Compound & Symmetry & System & Theory & Remark & Result \\
\hline
O vacancy with added F near the interface of SiO$_{2}$ on Si$_{0.75}$Ge$_{0.25}$(110) strained to Si & - & 0.3 Å into the amorphous SiO2 from interface 1 & DFT (r2SCAN) & one site in one model; not checked against measurements & E$_{bind}$ of F (isolated-atom reference, positive = stable against loss of the atom), same charge 0 with and without the atom 4.08 eV; energy released on binding a free F atom when E$_{F}$ lies at the top of the Si$_{0.75}$Ge$_{0.25}$ valence band 4.45 eV; energy cost of removing the bound F as a free atom with E$_{F}$ at mid-gap of Si$_{0.75}$Ge$_{0.25}$ 4.17 eV; energy released on binding a free F atom with the Fermi level at the bottom of the Si$_{0.75}$Ge$_{0.25}$ conduction band 4.23 eV \\
TiC & Fm$\bar{3}$m & vacancy-mediated migration of osmium, on C's site, paired with a vacancy of C & optB86b-vdW on r2SCAN geometries & the same calculation in r2SCAN missed its lab check; an upper bound & extrinsic diffusion activation energy (fixed vacancy concentration) 1.13 eV \\
a-In-Ga-O (cation ratio In:Ga = 1:1) & - & Ga atom (bonded to 4 O; 2.82 Å from the defect) at interstitial H (charge +1; as a hydroxyl; nearest metals In at 2.5 Å, In at 2.6 Å, In at 2.7 Å, Ga at 2.8 Å and Ga at 2.8 Å) & DFT (r2SCAN) & such values missed their lab check; a learned potential made the glass; includes a lasting rearrangement of the glass & C_Q(⁷¹Ga) 15.6 MHz; EFG tensor asymmetry 0.85 \\
(100) silicon with a 2×1 dimer reconstruction and every dimer atom singly Cl-terminated & - & etch step Cl2(g) → Cl (held as an anion, near the surface but with no covalent bond to it) + Cl (on the site's own Si and its neighbour Si), with the surface's Si-Si parted (the first reaction of Cl2 near the Si-Ge back bond of (*Ge)(*Si)(*SiCl)SiCl; Ge in place of one of the site's Si neighbours), 1.18 nm² cell & transition-state theory on r2SCAN+rVV10 & this method missed its lab check on barriers; another bond may react more easily & base-10 logarithm of the reaction rate in s⁻¹ per unoccupied site, starting from the gaseous reactant at 1 Torr and 25 °C -6.1; base-10 logarithm of the reaction rate in s⁻¹ per unoccupied site, starting from the gaseous reactant at 1 Torr and 250 °C -2.4; base-10 logarithm of the reaction rate in s⁻¹ per unoccupied site, starting from the gaseous reactant at 1 Torr and 600 °C -0.3; log10(k/s⁻¹) for barrier crossing from the adsorbed state at 25 °C 0.9; log10(k/s⁻¹) for barrier crossing from the adsorbed state at 250 °C 5.5 \\
aqueous-phase Sn–O bond scission by HF + H$_{3}$O⁺ in the SnO model cluster Sn(OH)-OSnOH & - & 3 further explicit waters, etchant at 1 mol/L, its parts already together, a path on which the metal first binds the new group & LC-ωPBE-D3(BJ)/SMD//B3LYP-D4 & this method missed its lab check; includes the metal's uptake of water; the metal may hold too few waters; forms with a further bridge, which can be much lower, were left out & relative Gibbs energy of the pre-reactive complex (25 °C, separated reactants as zero) -132.4 kJ/mol; first transition-state free energy referenced to the reactants at infinite separation (tin–fluorine bond formation, 25 °C) -115.1 kJ/mol; ΔG(separated reactants → intermediate) at 25 °C, with the bond still intact and a new ligand other than water on the metal -160.4 kJ/mol; Gibbs free energy of the product complex relative to the separated reactants at 25 °C -141.0 kJ/mol \\
a-In-Ga-O (cation ratio In:Ga = 1:2) & - & O atom (bonded to 3 Ga; 3.25 Å from the defect) at an O vacancy (charge +2; the missing O was bonded to 3 Ga; nearest metals Ga at 2.2 Å, Ga at 2.6 Å, Ga at 2.6 Å, Ga at 3.1 Å and Ga at 3.2 Å) & DFT (r2SCAN) & not checked against measurements; a learned potential made the glass; includes a lasting rearrangement of the glass; without the cell's charged background, about 0.2 eV higher per unit of positive charge; with the core hole its sign may differ & initial-state O 1s core-level shift (CLS) from the mean O binding energy in the defect-free film 0.07 eV; O 1s BE shift (initial state only, same atom, defective minus pristine) 0.04 eV \\
diffusion of the interstitial C along the coincidence interface of Al3Sc(111) with Si-terminated 3C-SiC(111) & - & matched at 4:13 surface cells, rotated by 13.9°, SiC strained by 4.1% and 4.1% & DFT (PBEsol) & the same calculation in r2SCAN missed its lab check; an idealized interface & migration barrier along [10$\bar{1}$] 1.70 eV; migration barrier along [$\bar{1}$2$\bar{1}$] 1.70 eV; migration barrier along the easiest direction, referenced to bulk -0.21 eV; migration barrier in the easiest direction minus the bulk's, plus the segregation energy -0.69 eV \\
(111) surface of diamond covered with hydrogen except at the reaction site & - & reaction NH3(g) → NH2* + H* (dissociative adsorption) at two neighbouring top atoms (bare C and bare C), 0.88 nm² cell & ωB97M-V//r2SCAN+rVV10 & r2SCAN+rVV10 missed its lab check on barriers; a spin crossing wasn't calculated; a structure isn't fully relaxed; its electronic state is in doubt & transition state energy with respect to the isolated reactants 0.48 eV \\
4H-SiC & - & complex formed by a vanadium substitutional on silicon and a carbon interstitial, 4H polytype, charge +2, Cs symmetry, local vibrational mode: the highest of 3 found about its light atoms & PBEsol at r2SCAN's lattice & further local modes may be missing & harm. freq. 1305 cm⁻¹ \\
m-HfO$_{2}$ & - & (Al$_{\mathrm{Hf}}$ + Lu$_{\mathrm{Hf}}$) complex, charge -1, spin 1/2, about C1 symmetry, nucleus: O with 1 Al at 1.89 Å, 1 Hf at 2.14 Å and 1 Lu at 2.57 Å, with the most spin & PBEsol on HSE06 geometries & this charge is never the stable one & ¹⁷O A$_{iso}$ -35.6 MHz; uniaxial hyperfine constant b of the oxygen-17 nucleus (A∥ = a + 2b) -73.1 MHz; quadrupolar coupling constant χ of oxygen-17 -7.69 MHz; net spin within the atom's Voronoi cell 0.481 electrons \\
the reaction Ti(NH3)Cp2* → Ti(NH2)Cp2* + H* on N/Ti-terminated TiN(100) & - & - & rev-vdW-DF2 & the barrier may be far too high, as the path may not begin at the reactant's lowest pose & TS N···H distance (bond cleavage) 1.35 Å; TS imaginary mode frequency with a frozen slab (absolute value) 1389 cm⁻¹; net Bader charge of the adsorbate at the transition state 0.11 e; ΔZPE‡ (forward) -0.12 eV \\
zircon (ZrSiO$_{4}$) & - & point defect La$_{\mathrm{Zr}}$, charge 0, spin 1/2, about C1 symmetry, nucleus: La with 8 O at 2.32 to 2.48 Å, part of the defect, 4.87 Å from the atom with the most spin & DD-PBE0 on HSE06 geometries & the defect's images may have set the spin's place & net spin within the atom's Voronoi cell 0.004 electrons \\
HfZrO4 & P21 & interstitial Li, an ordered alloy & DD-RSH-CAM & the carriers may be the host's own; a lower state may be missing; this method missed its lab check on levels & zero-phonon line energy E$_{ZPL}$ for capture of a hole by the defect with charge 0 5.76 eV; Franck–Condon relaxation energy on hole trapping by the 0 charge state 1.11 eV; mean phonon energy of the q → q + 1 hole-capture transition with q = 0 69 meV; lower-bound Huang-Rhys factor for capture of a hole by the defect with charge 0 16.3; classical barrier for nonradiative hole capture in charge state 0 4.84 eV; free-to-bound emission peak (radiative hole capture, initial q = 0) 4.64 eV \\
CH$_{3}$* on Al$_{3}$Ti(110) (Al-terminated) with 10.7 C per nm² pre-adsorbed & - & 1.4 nm² cell & optB88-vdW//rev-vdW-DF2 & the same calculation in rev-vdW-DF2 missed its lab check on clean surfaces; the surface itself rearranges; the layer rearranges into a lower form than its reference; the layer has a lower arrangement that the search missed; may include a further rebuilding of the surface & binding energy to the surface (negative if bound) -2.97 eV; ΔΔE_ads vs. clean surface (positive = weaker binding) -1.02 eV \\
orthorhombic (Pca2_1) ZrO$_{2}$(111) ferroelectric capacitor with Ru(0001) electrodes at zero bias & - & 6 cation planes thick, hcp Ru strained to fit the film, abrupt single-domain model, polarization counted from cubic fluorite, with 1/2 F added for each outermost cation at its top interface, at the top electrode & r2SCAN+rVV10 & this method missed its lab check; rough, as the potential in the film isn't linear; includes any change in the interface's bonding & change in electron Schottky barrier height on polarization reversal (P away from minus toward the electrode) -0.28 eV; effective screening length λ$_{eff}$ -0.032 Å \\
gas-phase dissociative electron attachment e⁻ + CoCp(thf) → Co(thf)⁻ (as loosely held pieces) + Cp & - & thf: tetrahydrofuran & r2SCAN-D4//ωB97X-D3(BJ) & not checked against measurements & 0 K thermochemical threshold energy 2.88 eV \\
amorphous indium gallium zinc oxide with an atomic ratio of In:Ga:Zn = 1:4:1 & - & Ga atom (with a share of the trapped electrons; neighbours O at 1.93, 1.93 and 1.94 Å; nearest metal Zn at 2.47 Å; 1.46 Å from the defect) at an O vacancy (charge 0; the missing O was bonded to 2 Ga and 1 Zn; nearest metals Zn at 1.3 Å, Ga at 1.5 Å, Ga at 2.9 Å, Ga at 3.2 Å and Ga at 3.3 Å) & HSE06 on r2SCAN geometries & such values missed their lab check; a learned potential made the glass & C_Q(⁷¹Ga) -27.3 MHz; EFG tensor asymmetry 0.37 \\
amorphous indium gallium zinc oxide with an atomic ratio of In:Ga:Zn = 1:3:6 & - & O atom (bonded to 2 In and 2 Zn; 3.69 Å from the defect) at interstitial H (charge -1; as H on metal; nearest metals Zn at 1.6 Å, Zn at 1.7 Å, Zn at 2.9 Å, Zn at 3.1 Å and Zn at 3.2 Å) & LAK on r2SCAN geometries & such values missed their lab check; a learned potential made the glass; usually not the lowest form at this charge; includes a lasting rearrangement of the glass & ¹⁷O quadrupolar coupling constant C_Q -1.84 MHz \\
InGaZnO$_{4}$ & P2/m & point defect Au$_{\mathrm{Ga}}$, Ga and Zn ordered in rows, charge -1, spin 1/2, about Cs symmetry, nucleus: Au with 5 O at 2.07 to 2.35 Å, part of the defect and with the most spin & hybrid DFT (HSE06) & - & net spin within the atom's Voronoi cell 0.538 electrons; atomic s spin population ρ$_{s}$ (PAW sphere) 0.011 electrons; l = 1 component of the spin population in the atom's PAW sphere -0.009 electrons; atomic d spin population ρ$_{d}$ (PAW sphere) 0.522 electrons \\
hydroxyl-terminated α-Al$_{2}$O$_{3}$(0001) at a bridging OH coverage of 15.3 nm⁻² & - & C atom (in C4H10AlO; bonded to 2 H, O and C) of the adsorbed product of the step O-AlEt2* + H2O2 → O-AlEt(OEt)* + H2O (earlier: AlEt3 monomer binds at O-H and loses Et as C2H6), coverage 0.73 per nm² & r2SCAN ΔSCF on r2SCAN+rVV10 geometries & not checked against measurements; the product may have lower forms & C 1s chemical shift ΔE$_{b}$ against C with 3 H and one C as neighbours in a free triethylaluminium (TEAl) molecule 0.15 eV; initial-state effect on the C 1s BE shift relative to the C atom bonded to 3 H and C in AlEt3 vapor 0.89 eV; ΔE$_{FS}$(C 1s) relative to C bonded to 3 H and C in gaseous Al(C2H5)3 -0.74 eV \\
surface step Al(CH$_{3}$)$_{2}$Cl(ads) → Al(CH$_{3}$)Cl(ads) + CH$_{3}$(ads) on Al/Ni-terminated NiAl(110) with a preadsorbed iPr-amd coverage of 1.2 nm⁻² & - & 1.64 nm² cell, iPr-amd: N,N'-diisopropylacetamidinate & rev-vdW-DF2 & this method missed its lab check on clean surfaces' barriers; the barrier may be too high, as the path starts above the reactants' lowest state; the saddle has no imaginary mode on a rigid slab; the clean surface's cell may differ in width & transition-state destabilisation relative to the clean surface, both energies referenced to the gas (positive = less stable) 0.40 eV \\
the reaction CH3OH* → CH2OH* + H* on Si-terminated ZrSi2(021) (axes c < a < b) & - & - & harmonic transition-state theory on optB88-vdW//rev-vdW-DF2 & the same calculation in rev-vdW-DF2 missed its lab check on barriers & log10 k$_{fwd}$ (s⁻¹) at 200 °C -2.6; log10 k$_{fwd}$ (s⁻¹) at 300 °C -0.1; log10 k$_{fwd}$ (s⁻¹) at 400 °C 1.7; log10 k$_{b}$ (s⁻¹ per site, unit coverages) at 300 °C -5.6; reactive sticking coefficient at 300 °C (log10) -9.9 \\
Si-O bond breaking by H$_{3}$PO$_{4}$(aq) in SiO$_{2}$ modeled as a SiF$_{3}$-OSiH$_{3}$ cluster & - & no further explicit waters, etchant at 1 mol/L, associative path & r2SCAN-D4/SMD//B3LYP-D4 & this method missed its lab check; the change with temperature is unreliable & common logarithm of the transition-state theory (TST) rate per bond per second in 1 molar etchant at 80 °C 3.5; common logarithm of the transition-state theory (TST) rate per bond per second in 1 molar etchant at 160 °C 3.7 \\
aqueous-phase Ge–O bond scission by HF + H$_{3}$O⁺ in the GeO model cluster Ge(OH)-OGeOH & - & 3 further explicit waters, etchant at 1 mol/L, its parts already together, associative path & r2SCAN-D4/SMD//B3LYP-D4 & this method missed its lab check; the change with temperature is unreliable & base-10 logarithm of the per-bond Eyring rate in s⁻¹ at 80 °C and a pre-associated etchant concentration of 1 mol L⁻¹ 8.4 \\
perovskite-phase LaLuO$_{3}$ & - & (111) film at +2% biaxial strain, space group P21/c, pseudocubic axes a ≤ b ≤ c & r2SCAN+rVV10 & this method missed its lab check; r2SCAN+rVV10 missed a lab check of how strain shifts anatase's soft mode & frequency of the a-polarised soft phonon 130 cm⁻¹; b-axis soft-mode frequency 130 cm⁻¹; soft-mode wavenumber along c 89 cm⁻¹; proportion of the ionic dielectric response along a arising from the soft phonon 0.17; Δε$_{soft}$/ε$_{ion}$ along b 0.17; c-axis soft-mode contribution normalized to the c-axis ionic dielectric constant 0.35 \\
short-circuited TaC(111)/HfO$_{2}$(001)/TaC(111) capacitor with a polar Pca2_1 film and C-terminated electrodes & - & 8 cation planes thick, rock-salt TaC strained to fit the film, single domain, polarization counted from cubic fluorite & LDA on r2SCAN+rVV10 geometries & the same calculation in HSE06 missed its lab check; an electrode reconstructed; an interface reacted & n-type SBH (polarization into the interface) 3.03 eV; p-type Schottky barrier with polarisation pointing towards the interface 1.40 eV \\
perovskite BaTiO$_{3}$ with 1 Ba replaced by Bi and 1 Ti by Sc in a supercell of 8 formula units & - & one quasi-random cell, stress-free, space group R3m & DD-PBE0 on r2SCAN+rVV10 geometries & not checked against measurements & calculated band-gap energy 4.2 eV \\
3-atom cobalt cluster supported on β-Si$_{3}$N$_{4}$(10$\bar{1}$0) bearing 4.5 NH$_{2}$ and 4.5 NH per square nanometre & - & unreacted with the surface & rev-vdW-DF2 & the same calculation in r2SCAN+rVV10 missed its lab check; may include a change of the surface itself; an atom lies within the surface; the flat form isn't level & E(heaped or upright) − E(flat-lying) 0.10 eV \\
ferroelectric LiTaO$_{3}$ & - & point defect Sc$_{\mathrm{Ta}}$, with the pure elements as reservoirs & hybrid DFT (HSE06) & a hybrid suits this metal reservoir poorly; not checked against measurements & midgap formation energy 1.12 eV; favoured charge state with the Fermi energy at the middle of the band gap -2 e; formation energy at the VBM for charge state -2 6.55 eV \\
Al$_{8}$SbAs$_{7}$ & F$\bar{4}$3m & point defect Re$_{\mathrm{Al}}$, an ordered alloy, on the 16e site with 3 As + 1 Sb neighbours at a mean 2.49 Å & hybrid DFT (HSE06) & - & nearest-neighbour Re–As distance, charge state +2 2.41 Å; off-center distance of the Re dopant, charge state +2 0.09 Å; nearest-neighbour Re–As distance, charge state +1 2.41 Å; off-center distance of the Re dopant, charge state +1 0.06 Å; nearest-neighbour Re–As distance, charge state 0 2.41 Å; off-center distance of the Re dopant, charge state 0 0.03 Å \\
TiN(001)/m-ZrO$_{2}$(010)/TiN(001) stack with 5.5 extra O atoms per nm² & - & Zr atom (bonded to 6 O at 2.04 to 2.21 Å; bonded to the added O; 3.1 Å into the monoclinic ZrO2(010) from the electrode's outer plane) at interstitial O (4.3 Å into the monoclinic ZrO2(010) from the electrode's outer plane) in a stack & LAK ΔSCF on r2SCAN geometries & atoms' shifts narrowly missed their lab check; one small model of the interface; includes a wider rearrangement of the stack; without the defect, a final state screened by an electron from the metal, up to 1 eV under the poorly screened one; a final state screened by an electron from the metal, up to 1 eV under the poorly screened one & Zr 3d CLS vs. the same atom with the defect absent -0.47 eV \\
bare Al(111) & - & O atom (bonded to Ru) of intact adsorbed RuO4, coverage 0.91 per nm² & RPBE ΔSCF on r2SCAN+rVV10 geometries & not checked against measurements; at best metastable, as a reacted form is lower; a charge-transfer final state, so the main line may lie higher & O 1s binding energy shift relative to O bonded to Ru in gas-phase RuO$_{4}$ (work function of the adsorbate-free surface added) -5.40 eV \\